1. GaAl3N4 (P-43m, #215), Fe-for-Ga substitution (Fe_Ga): r2SCAN with HSE06 band edges unpaired-electron count n_unp at a net charge of +2 3, unpaired-electron count n_unp at a net charge of +1 4, unpaired-electron count n_unp at a net charge of 0 5, unpaired-electron count n_unp at a net charge of -1 4
2. Y3ONS2 (C2/m, #12), N antisite on the S site (N_S), Wyck. 4i, x/a = 0.22, y/b = 0, z/c = 0.15: r2SCAN with HSE06 band edges unpaired-electron count n_unp at a net charge of 0 1, unpaired-electron count n_unp at a net charge of -1 0.00
3. BaYAuS3 (Cmcm), Y vacancy: r2SCAN with HSE06 band edges (remark: further charges may be stable; By its imaginary polar vibration the perfect crystal would distort at 0 K, and these numbers are for the undistorted form) unpaired-electron count n_unp at a net charge of +1 2, unpaired-electron count n_unp at a net charge of -1 0.00, unpaired-electron count n_unp at a net charge of -2 1, unpaired-electron count n_unp at a net charge of -3 0.00
4. Nb3SBr7 (P3m1, #156), Se-for-Br substitution (Se_Br), Wyck. 3d, x/a = 0.83, y/b = 0.17, z/c = 0.73: r2SCAN+rVV10 with HSE06 band edges unpaired-electron count n_unp at a net charge of +1 0.00, unpaired-electron count n_unp at a net charge of 0 1, unpaired-electron count n_unp at a net charge of -1 0.00